First-principles data

Crystal & Symmetry & System & Theory & Remark & Result \\
\hline
MoK2F6 & No. 164 & - & GGA-PBEsol & - & reflectance at 589 nm 5.738 %; refractive index at 589 nm 1.630; extinction coefficient at 589 nm 0.001; refractive index at 193 nm 1.551 \\
NiCo2RuGe2 & No. 156 & fixed RuCo2NiSi2 cell & GGA-PBEsol & - & net magnetic moment 0.1 μB/atom \\
Nb3B4 & No. 71 & (010)-plane biaxial strain: +2.4% & PET-MAD-S 1.6 (machine-learned potential) & - & energy relative to the unstrained cell 18.70 meV/atom; mean in-plane stress, positive in tension 11.75 GPa \\
V3CrP4 & No. 6 & (001)-plane biaxial strain: +2% & HSE06 & - & density of states within about 0.2 eV of the Fermi level 0.430 states/eV per atom; energy relative to the unstrained cell 8.112 meV/atom; mean in-plane stress, positive in tension 4.307 GPa \\
Ca2HfS4 & Pbam & on the lattice of Sr2HfS4 & r²SCAN & - & hole mass (harmonic mean over directions) 0.739 m_e \\
BiTlF6 & Fm-3m & - & r²SCAN & - & mean electron effective mass 0.43 m_e \\
Cr2Al & P-3m1 & spins up-up-down & r²SCAN & doubtful: it includes the strain energy of another functional's geometry & energy relative to the parallel start -0.130 meV per Cr atom \\
Al3In2PAs4 & No. 44 & - & r²SCAN & - & lattice constant a 4.094 Å; lattice constant b 4.105 Å; lattice constant c 29.05 Å; density 4.362 g/cm³; mean distance to the nearest neighbour 2.477 Å \\
H6InGaN2F6 & No. 8 & (001)-plane biaxial strain: +2% & LDA & - & mean electron effective mass 0.56 m_e \\
AlHfGe & No. 63 & - & LDA & - & formation energy -0.5 eV/atom \\
MgCdTe2 & Amm2 & +1% uniaxial strain along [010] & HSE06 & - & calculated smallest direct gap 2.174 eV; median energy of the optical transitions 5.564 eV; energy relative to the unstrained cell 0.218 meV/atom; uniaxial stress, positive in tension 0.237 GPa \\
CrCa2I6 & No. 162 & external pressure of 1 GPa & MVS & - & density of states within about 0.2 eV of the Fermi level 0.539 states/eV per atom; spin polarisation near the Fermi level 100 %; largest spin moment on one atom 3.885 μB \\
AgCaSb & No. 62 & ε_biax = +1.5% in the (001) plane, all other strains zero & r²SCAN+D4+SOC & - & energy relative to the unstrained cell 4.330 meV/atom; mean in-plane stress, positive in tension 1.806 GPa \\
Ga6BAs7 & No. 160 & - & MS1 & - & calculated band gap 0.3 eV \\
Pt7Ta & No. 225 & fixed TaIr7 cell & r²SCAN & - & density of states within about 0.2 eV of the Fermi level 0.830 states/eV per atom \\
ordered FeSi0.25Ge0.75 & No. 229 & - & MS2 & doubtful: it includes the strain energy of another functional's geometry & formation energy -0.1 eV/atom \\